Computed values

| crystal | symmetry | system | functional | E$_{vac}$ − E$_{F}$ [eV] |
|---|---|---|---|---|
| CaFe$_{2}$P$_{2}$(001) slab | I4/mmm | outermost layer a half layer of Ca, subsurface P | r²SCAN | 1.65 |
| Hf2VFe3 | R-3m | (10-11) surface, ending in VFe2 over Hf | r²SCAN | 4.61 |
| Ta4AlC3 | P63/mmc | (0001) surface, ending in Al over Ta | r²SCAN | 4.17 |
| CoIr(001) slab | I4$_{1}$/amd | outermost layer CoIr, subsurface CoIr | r²SCAN | 5.08 |